Calculated properties

Experiment gives AlCu2Mn (Fm-3m) an ordered moment of 4 μB (Heusler, for Mn). With DFT-r2SCAN, we obtain for AlCu₂Mn Heusler alloy (No. 225) a density of states within about 0.4 eV of the Fermi level of 0.333 states/eV per atom, a spin polarisation near the Fermi level of -8.57 % and a largest spin moment on one atom of 3.730 μB. Calculations on Al5InSb6 (P31m) with PET-OMAD-S+D3(BJ) (machine-learned potential) yield a transverse speed of sound in a polycrystal of 2.312 km/s and an elastic Debye temperature of 250.4 K.